DFT results

Formula; Symmetry; Functional; Lowest zone-center optical phonon frequency (negative if imaginary) [1/cm]
rhombohedral Co3 Ru1 Sc2; R-3m; PBEsol; 122.4
rhombohedral Bi1 S2 Sc3 Te4; R3m; r²SCAN+D3(BJ); 17.60
rhombohedral Nb4 Ti1; R-3m; r²SCAN; 122.8
Sc2RhPd; Fm-3m; SG4; 113.5